| Compound | System | Theory | Remark | Result |
|---|---|---|---|---|
| α-cristobalite SiO2(101) with 4.9 × 10¹⁴ OCH3 cm⁻² | etch step (*O)3Si(OCH3) + HF(g) + NH3(g) → (*O)3SiF + CH3OH(g) + NH3(g) (HF replacing OCH3, with NH3 as the proton's relay), simulation cell of 1.63 nm² | HSE06-D3(BJ)//r2SCAN+rVV10 | not checked against measurements | co-adsorption energy of both molecules before reaction (negative if bound) -1.04 eV; reaction energy (from the separated reactants to the separated products) -0.23 eV; reaction energy (from the separated reactants to the adsorbed products, before desorption) -1.02 eV; desorption energy of both gaseous products 0.79 eV |
| β-Si3N4(0001) with 6.0 Si-H and 6.0 NH per nm² | etch step (*N)2(*NH)SiH + HF(g) + NH3(g) → (*N)(*NH)SiHF + *NH + NH3(g) (HF breaking the Si-N back bond (to *N), with NH3 as the proton's relay), 1.50 nm² cell | HSE06-D3(BJ)//r2SCAN+rVV10 | not checked against measurements | co-adsorption energy of both molecules before reaction (negative if bound) -1.09 eV; reaction energy (from the separated reactants to the separated products) 0.06 eV; reaction energy (from the separated reactants to the separated products, at the best site found) -0.34 eV; reaction energy (from the separated reactants to the adsorbed products, before desorption) -0.26 eV |
| Ge(100)-(2×1), with one SH and one H on each dimer, and every SH on the same side of the row | etch step (*Ge)2(*GeH)Ge(SH) + H2O(g) + H2O(g) → (*Ge)(*GeH)Ge(OH)(SH) + *GeH + H2O(g) (H2O breaking the Ge-Ge back bond, with a second H2O as the proton's relay), at a site where one Ge atom starts bonded to S at 2.26, Ge at 2.45, Ge at 2.46, Ge at 2.50 Å, 1.28 nm² cell | ωB97M-V//r2SCAN+rVV10 | not checked against measurements | co-adsorption energy of both molecules before reaction (negative if bound) -0.97 eV; reaction energy (from the separated reactants to the separated products) 0.75 eV; reaction energy (from the separated reactants to the separated products, at the best site found) 0.52 eV; reaction energy (from the separated reactants to the adsorbed products, before desorption) 0.19 eV |
| silicon (111) with a full monolayer of OH, one on each top-layer atom | etch step (*Si)3Si(OH) + HF(g) + H2O(g) → (*Si)3SiF + H2O(g) + H2O(g) (HF replacing OH, with H2O as the proton's relay), simulation cell of 1.15 nm² | HSE06-D3(BJ)//r2SCAN+rVV10 with a ωB97M-V cluster correction | not checked against measurements | co-adsorption energy of both molecules before reaction (negative if bound) -1.52 eV; reaction energy (from the separated reactants to the separated products) -0.30 eV; reaction energy (from the separated reactants to the adsorbed products, before desorption) -1.40 eV; desorption energy of both gaseous products 1.10 eV |